Relaxed structures from a DFT study of Ge on In's site at the P core of the 30° Shockley partial in InP (F-43m)

They can include metastable forms and reference structures, such as a clean host or a free molecule. Learned potentials proposed many of the starting structures, and made any amorphous part.

The defect in the dipole's cell (GeIn287P288, charge +1), relaxed in r2SCAN:
576
Lattice="22.3452 -20.4671 0.9988 21.172 20.4671 -0.9253 0 0 16.707" pbc="T T T"
P 13.011 9.783 -0.399
P 27.556 9.831 -0.253
In 15.437 10.623 -0.273
In 29.963 10.689 -0.343
P 15.469 13.191 -0.251
P 17.892 6.377 -0.223
P 25.163 6.398 -0.185
In 20.306 7.225 -0.186
In 27.562 7.268 -0.249
P 20.292 9.784 -0.205
In 22.704 10.638 -0.199
P 22.724 13.194 -0.163
In 17.896 14.038 -0.171
In 25.131 14.061 -0.2
P 22.818 2.977 -0.097
In 17.944 3.818 -0.149
In 25.215 3.84 -0.124
P 17.96 16.6 -0.077
P 25.159 16.609 -0.113
In 20.39 17.467 -0.052
In 22.949 0.423 0.043
P 13.327 -0.474 0.079
In 20.701 -2.976 0.174
In 27.999 -2.999 0.249
In 13.469 -3.018 0.256
P 30.526 -7.244 0.4
P 32.965 -3.76 0.379
Ge 11.147 -6.394 0.462
In 32.944 -6.358 0.492
P 11.102 -4.044 0.457
P 8.909 -7.197 0.605
In 6.384 -2.959 0.755
In 35.415 -3.023 0.811
P 6.516 -0.419 0.931
In 4.156 0.441 0.968
P 42.924 -0.441 1.125
P 35.716 -0.455 1.184
In 40.546 0.433 1.18
P 4.425 2.99 1.251
In 6.896 3.774 1.341
P 6.934 6.351 1.442
In 35.991 3.94 1.474
P 35.981 6.473 1.543
In 33.552 0.678 1.587
In 9.367 7.179 1.622
P 9.816 -0.634 1.748
P 11.879 2.898 1.741
P 33.569 3.16 1.698
In 31.147 7.297 1.714
P 31.132 9.842 1.741
In 11.795 10.648 1.671
P 14.244 6.368 1.769
P 28.762 6.412 1.839
P 16.658 9.783 1.825
In 26.319 10.643 1.842
In 14.277 3.801 1.852
In 28.793 3.862 1.881
P 21.527 6.379 1.909
In 16.662 7.218 1.854
In 23.932 7.233 1.899
P 23.915 9.787 1.885
In 19.077 10.63 1.881
P 19.105 13.192 1.916
P 26.351 13.191 1.86
In 21.524 14.049 1.933
P 19.178 2.977 1.958
P 26.421 2.973 1.971
In 21.585 3.824 1.976
P 21.578 16.607 2.027
In 23.996 17.482 1.999
P 16.896 -0.419 2.142
P 24.193 -0.442 2.127
P 31.389 -0.434 2.099
In 19.304 0.425 2.117
In 26.584 0.422 2.105
In 12.06 0.351 2.161
P 19.53 -17.475 2.29
In 21.951 -16.615 2.252
P 22.011 -14.057 2.338
In 21.997 -6.388 2.342
P 21.932 -3.834 2.264
In 17.071 -2.963 2.279
In 24.344 -2.995 2.28
In 17.226 -13.171 2.385
In 24.435 -13.212 2.351
P 17.21 -10.623 2.418
P 24.45 -10.65 2.378
In 19.624 -9.782 2.372
In 26.877 -9.819 2.428
P 26.863 -7.252 2.394
P 12.254 -7.156 2.423
P 19.581 -7.23 2.352
In 14.722 -6.348 2.389
P 14.665 -3.809 2.372
P 29.251 -3.835 2.371
In 31.679 -2.999 2.429
In 12.344 -9.752 2.503
In 29.286 -6.409 2.47
P 31.728 -10.702 2.571
P 34.162 -7.233 2.61
In 9.909 -2.989 2.564
In 7.579 -6.397 2.728
In 36.597 -6.421 2.827
P 7.538 -3.879 2.816
P 36.646 -3.845 2.912
In 39.096 -3.013 3.01
In 7.9 0.362 3.029
P 3.003 -0.428 3.086
P 39.289 -0.447 3.236
In 0.613 0.433 3.154
In 36.938 0.483 3.303
P 8.122 2.914 3.451
P 37.106 3.024 3.556
In 34.77 7.319 3.634
P 10.586 6.302 3.741
In 10.575 3.71 3.758
In 32.324 3.957 3.803
P 32.362 6.485 3.795
In 13 7.197 3.838
P 13.01 9.778 3.78
In 29.917 10.663 3.843
In 27.54 7.248 3.93
P 27.521 9.797 3.925
In 15.433 10.628 3.903
P 15.461 13.2 3.926
P 15.526 2.969 3.974
P 29.991 3.01 3.985
In 17.945 3.817 4.033
In 25.201 3.83 4.05
P 17.89 6.376 3.955
P 25.146 6.382 3.987
In 20.306 7.224 3.992
P 20.293 9.782 3.971
In 22.705 10.638 3.977
P 22.736 13.195 4.008
In 17.891 14.04 4.003
In 25.15 14.057 3.971
P 22.81 2.968 4.071
P 17.946 16.604 4.098
P 25.176 16.611 4.074
In 20.377 17.467 4.121
P 27.786 -0.454 4.218
P 20.565 -0.437 4.19
In 15.649 0.421 4.225
In 22.958 0.416 4.191
In 30.139 0.473 4.161
P 23.138 -17.474 4.337
In 25.572 -16.625 4.343
In 20.705 -2.987 4.337
P 13.227 -0.424 4.349
In 18.358 -16.601 4.389
P 25.634 -14.063 4.443
In 20.814 -13.198 4.431
P 23.21 -7.241 4.437
In 18.344 -6.383 4.424
P 18.3 -3.833 4.355
P 25.576 -3.848 4.385
In 27.993 -3.009 4.435
P 18.395 -14.046 4.468
In 28.068 -13.236 4.514
P 28.091 -10.666 4.531
P 20.818 -10.641 4.46
In 15.993 -9.778 4.503
In 23.238 -9.8 4.462
P 15.924 -7.23 4.469
In 25.632 -6.41 4.471
In 13.464 -2.96 4.473
P 13.574 -10.598 4.57
In 30.518 -9.825 4.64
P 30.523 -7.243 4.583
In 11.092 -6.327 4.642
P 32.967 -3.771 4.579
In 32.946 -6.369 4.677
P 11.06 -3.776 4.705
P 8.735 -7.262 4.807
In 6.415 -2.997 4.95
In 35.416 -3.01 5.001
P 6.662 -0.447 5.128
In 4.253 0.429 5.173
P 42.875 -0.438 5.279
In 40.49 0.438 5.345
P 35.684 -0.438 5.367
P 4.437 2.985 5.433
In 6.886 3.809 5.512
P 6.931 6.374 5.615
In 35.977 3.947 5.669
P 35.965 6.484 5.717
In 9.367 7.187 5.8
In 33.527 0.681 5.886
P 11.837 2.881 5.936
P 33.554 3.166 5.891
In 31.134 7.296 5.897
P 31.132 9.832 5.91
In 11.797 10.65 5.85
In 14.266 3.783 6.038
P 14.232 6.353 5.952
P 28.752 6.404 6.013
In 16.655 7.211 6.031
P 16.653 9.777 5.998
In 26.307 10.631 6.025
P 19.194 2.976 6.131
P 26.404 2.966 6.144
In 28.774 3.859 6.078
P 21.528 6.377 6.085
In 23.933 7.226 6.078
P 23.904 9.779 6.064
In 19.074 10.626 6.056
P 19.104 13.188 6.085
P 26.305 13.179 6.063
In 21.524 14.045 6.103
In 21.598 3.823 6.153
P 21.57 16.603 6.195
In 23.984 17.479 6.176
P 24.158 -0.452 6.294
P 16.981 -0.434 6.263
P 31.357 -0.447 6.283
In 19.367 0.426 6.265
In 26.539 0.415 6.28
In 21.94 -16.615 6.431
P 21.923 -3.84 6.437
In 17.103 -2.98 6.443
P 19.515 -17.474 6.471
P 22.002 -14.056 6.516
In 24.426 -13.21 6.529
In 19.609 -9.783 6.546
P 19.56 -7.231 6.517
In 21.979 -6.395 6.513
P 14.716 -3.855 6.514
In 24.334 -3.004 6.455
In 12.097 0.386 6.542
In 17.213 -13.168 6.564
P 17.193 -10.62 6.589
P 24.443 -10.649 6.557
In 26.871 -9.821 6.612
P 26.856 -7.254 6.576
In 14.753 -6.398 6.587
P 29.241 -3.839 6.557
In 31.67 -3.008 6.629
P 31.729 -10.698 6.749
In 12.371 -9.814 6.688
P 12.358 -7.276 6.654
In 29.279 -6.413 6.655
P 34.163 -7.234 6.793
In 7.53 -6.437 6.922
In 9.928 -3.096 6.931
In 36.594 -6.406 7.008
P 7.528 -3.903 7.03
P 36.633 -3.831 7.104
In 39.083 -3.003 7.188
P 2.979 -0.428 7.227
In 0.591 0.435 7.289
In 7.664 0.426 7.336
P 39.256 -0.438 7.411
In 36.889 0.478 7.541
P 8.09 2.952 7.627
P 37.085 3.031 7.748
P 9.938 -0.634 7.773
In 34.765 7.294 7.838
P 10.578 6.308 7.92
In 10.566 3.721 7.966
In 32.314 3.954 8.013
P 32.348 6.484 7.969
In 12.996 7.2 8.02
P 13.009 9.779 7.958
In 29.909 10.645 8.014
P 15.561 2.973 8.145
P 17.898 6.387 8.13
In 27.541 7.232 8.115
P 20.288 9.784 8.148
P 27.515 9.78 8.103
In 15.434 10.626 8.077
P 15.468 13.196 8.095
P 29.977 2.999 8.157
In 17.969 3.833 8.203
In 25.209 3.822 8.239
P 25.145 6.374 8.167
In 20.313 7.228 8.168
In 22.7 10.633 8.157
P 22.708 13.187 8.193
In 17.897 14.038 8.176
In 25.113 14.047 8.165
In 30.089 0.457 8.33
P 22.815 2.966 8.253
P 17.951 16.6 8.262
P 25.139 16.595 8.254
In 20.378 17.467 8.294
P 27.732 -0.458 8.378
P 20.568 -0.433 8.377
In 15.864 0.438 8.368
In 22.962 0.413 8.379
P 23.133 -17.476 8.509
In 25.567 -16.623 8.521
P 18.311 -3.835 8.537
In 20.711 -2.984 8.517
P 13.53 -0.485 8.462
In 18.333 -16.599 8.57
P 25.631 -14.063 8.615
P 18.383 -14.042 8.647
In 20.802 -13.197 8.608
P 20.805 -10.639 8.636
In 23.226 -9.802 8.64
P 23.192 -7.243 8.613
In 18.363 -6.386 8.615
In 25.616 -6.415 8.65
P 25.56 -3.855 8.563
In 13.552 -3.033 8.626
In 27.974 -3.006 8.617
In 28.068 -13.245 8.703
P 28.09 -10.673 8.711
In 15.99 -9.786 8.692
P 15.956 -7.239 8.677
P 13.58 -10.631 8.777
In 30.517 -9.826 8.819
P 30.523 -7.246 8.761
In 11.183 -6.558 8.821
P 11.235 -4.055 8.847
P 32.974 -3.767 8.762
In 32.945 -6.359 8.857
P 8.748 -7.287 8.979
In 6.361 -2.99 9.135
In 35.416 -2.935 9.192
P 6.424 -0.445 9.358
P 42.895 -0.438 9.436
In 4.083 0.45 9.381
In 40.515 0.434 9.491
P 35.583 -0.383 9.572
P 4.411 2.992 9.619
In 6.88 3.786 9.725
P 6.928 6.357 9.806
In 35.919 3.92 9.871
P 35.96 6.468 9.92
P 9.992 -0.654 10.026
In 9.363 7.182 9.987
In 11.794 10.651 10.028
P 11.9 2.907 10.089
P 33.518 3.135 10.055
P 14.249 6.375 10.124
In 31.131 7.297 10.072
P 31.133 9.832 10.085
In 14.306 3.812 10.206
P 28.757 6.386 10.195
In 16.669 7.224 10.208
P 16.658 9.786 10.175
P 23.91 9.784 10.242
In 19.077 10.632 10.236
In 26.313 10.64 10.198
P 26.32 13.189 10.236
P 19.2 2.98 10.31
P 26.421 2.964 10.332
In 21.603 3.827 10.332
In 28.806 3.833 10.279
P 21.533 6.381 10.263
In 23.938 7.23 10.257
P 19.1 13.191 10.269
In 21.519 14.045 10.295
P 31.255 -0.462 10.391
P 21.555 16.601 10.377
In 23.967 17.472 10.361
P 17.013 -0.43 10.488
P 24.165 -0.449 10.487
In 12.27 0.387 10.485
In 19.393 0.432 10.472
In 26.552 0.411 10.471
P 19.514 -17.477 10.638
In 21.933 -16.614 10.603
P 21.921 -3.839 10.62
In 17.124 -2.978 10.629
In 24.332 -3.002 10.637
P 22 -14.056 10.687
In 24.424 -13.214 10.705
P 24.439 -10.653 10.73
In 19.605 -9.784 10.73
P 26.847 -7.263 10.75
P 19.56 -7.231 10.716
In 21.978 -6.394 10.7
P 14.745 -3.862 10.718
P 29.221 -3.855 10.73
In 33.494 0.667 10.685
In 17.201 -13.174 10.75
P 17.19 -10.623 10.78
In 26.867 -9.828 10.79
In 14.761 -6.405 10.782
In 29.268 -6.419 10.828
In 31.635 -2.974 10.776
P 31.727 -10.701 10.927
In 12.383 -9.84 10.9
P 12.381 -7.312 10.939
In 9.993 -3.109 10.86
P 34.164 -7.233 10.968
In 7.545 -6.41 11.075
In 36.598 -6.41 11.174
P 7.574 -3.872 11.173
P 36.655 -3.842 11.257
In 39.104 -3.011 11.36
P 2.901 -0.439 11.443
In 7.869 0.335 11.387
In 0.537 0.44 11.49
P 39.344 -0.457 11.572
In 36.966 0.387 11.65
P 8.158 2.885 11.79
P 37.093 2.968 11.906
In 34.766 7.316 12.03
In 10.611 3.699 12.137
P 10.59 6.294 12.09
P 13.01 9.778 12.133
In 32.375 3.999 12.175
P 32.348 6.523 12.156
In 13.001 7.199 12.195
In 29.914 10.658 12.178
P 15.556 2.977 12.324
P 30.04 2.971 12.344
P 17.901 6.386 12.308
P 25.151 6.379 12.345
In 20.315 7.231 12.346
In 27.548 7.24 12.285
P 20.296 9.789 12.327
P 27.522 9.789 12.277
In 15.433 10.626 12.255
In 22.709 10.641 12.334
P 15.462 13.194 12.271
In 25.151 14.061 12.348
P 22.817 2.969 12.434
In 17.965 3.829 12.381
In 25.212 3.824 12.413
P 22.736 13.197 12.374
In 17.888 14.036 12.359
P 25.175 16.61 12.42
In 15.763 0.429 12.537
In 30.121 0.395 12.524
P 17.945 16.597 12.451
In 20.369 17.465 12.478
P 27.74 -0.457 12.586
P 13.39 -0.445 12.618
P 20.582 -0.433 12.579
In 22.973 0.418 12.572
P 23.121 -17.472 12.686
In 18.319 -16.616 12.738
In 25.557 -16.618 12.709
P 25.559 -3.854 12.744
P 18.314 -3.833 12.731
In 20.716 -2.985 12.705
P 18.389 -14.056 12.819
P 25.628 -14.058 12.795
In 20.804 -13.203 12.783
P 20.811 -10.644 12.813
In 23.229 -9.803 12.817
P 23.201 -7.244 12.792
In 18.351 -6.382 12.811
In 25.623 -6.414 12.826
In 13.508 -2.99 12.772
In 27.972 -3.006 12.791
In 28.069 -13.248 12.89
P 28.093 -10.674 12.888
In 15.995 -9.777 12.883
P 15.933 -7.232 12.894
P 30.529 -7.24 12.932
P 32.984 -3.741 12.912
P 13.581 -10.603 13.005
In 30.519 -9.822 12.996
In 11.137 -6.423 13.003
In 32.946 -6.336 13.024
P 11.151 -3.906 12.972
P 8.746 -7.271 13.144
In 6.404 -2.948 13.285
In 35.452 -2.986 13.354
P 6.55 -0.415 13.468
In 4.178 0.426 13.502
In 33.592 0.66 13.497
P 42.874 -0.442 13.644
In 40.501 0.432 13.696
P 35.834 -0.473 13.787
P 4.43 2.979 13.782
In 6.912 3.732 13.884
In 35.96 3.919 14.006
P 6.94 6.321 13.971
P 35.985 6.462 14.084
P 9.813 -0.636 14.218
P 33.576 3.11 14.228
In 9.367 7.172 14.153
In 11.792 10.65 14.201
P 11.887 2.892 14.278
P 14.246 6.366 14.301
In 31.136 7.304 14.258
P 31.127 9.844 14.261
In 14.285 3.797 14.386
In 28.812 3.841 14.405
P 21.535 6.383 14.441
P 28.761 6.398 14.37
In 16.663 7.22 14.383
In 23.941 7.235 14.432
P 16.657 9.784 14.352
P 23.92 9.789 14.42
In 19.077 10.63 14.412
In 26.324 10.646 14.373
P 19.102 13.191 14.444
P 26.361 13.194 14.428
P 19.192 2.98 14.49
P 26.427 2.972 14.508
In 21.597 3.827 14.51
In 21.52 14.049 14.463
P 21.57 16.605 14.55
In 23.985 17.482 14.52
P 31.492 -0.379 14.603
In 19.353 0.43 14.644
P 16.962 -0.425 14.65
P 24.17 -0.443 14.682
In 12.061 0.338 14.679
In 26.557 0.419 14.662
P 19.512 -17.477 14.811
In 21.931 -16.613 14.781
P 21.926 -3.835 14.808
In 17.097 -2.971 14.805
In 24.337 -2.997 14.818
P 22.003 -14.055 14.865
In 17.222 -13.174 14.92
In 24.426 -13.206 14.883
P 24.447 -10.646 14.907
In 19.62 -9.783 14.908
P 19.579 -7.23 14.891
P 26.864 -7.25 14.925
In 21.993 -6.389 14.876
P 14.699 -3.829 14.88
P 29.257 -3.828 14.896
In 31.671 -2.923 14.932
P 17.208 -10.624 14.957
In 26.876 -9.817 14.964
In 14.731 -6.362 14.991
In 29.287 -6.399 14.998
P 31.728 -10.708 15.099
In 12.352 -9.78 15.104
P 34.161 -7.232 15.137
In 9.934 -2.999 15.065
P 12.271 -7.201 15.212
In 7.586 -6.386 15.247
In 36.599 -6.43 15.359
P 7.551 -3.867 15.353
P 36.659 -3.864 15.447
In 39.1 -3.008 15.548
P 2.951 -0.428 15.582
In 7.97 0.313 15.651
In 0.576 0.438 15.658
P 39.345 -0.454 15.796
In 36.992 0.467 15.849
P 8.146 2.892 15.994
P 37.117 3.015 16.08
In 34.774 7.303 16.177
In 10.59 3.714 16.304
In 32.357 3.944 16.291
P 10.59 6.306 16.268
P 32.364 6.481 16.326
In 13.001 7.203 16.367
P 15.535 2.957 16.501
P 30.014 3.008 16.514
In 30.187 0.462 16.631
P 27.816 -0.443 16.747
In 15.705 0.402 16.713
P 20.548 -0.425 16.757
P 23.132 -17.472 16.858
In 18.356 -16.604 16.919
In 25.57 -16.622 16.868
P 18.293 -3.821 16.909
P 25.582 -3.843 16.918
P 25.634 -14.061 16.966
P 18.403 -14.048 16.997
In 28.077 -13.255 17.045
In 20.818 -13.198 16.963
P 20.824 -10.641 16.991
In 16.004 -9.776 17.048
In 23.241 -9.797 16.994
P 15.961 -7.226 17.043
P 23.215 -7.239 16.968
In 18.372 -6.371 16.975
In 25.636 -6.404 17
P 28.095 -10.679 17.058
P 13.591 -10.615 17.151
In 30.519 -9.828 17.168
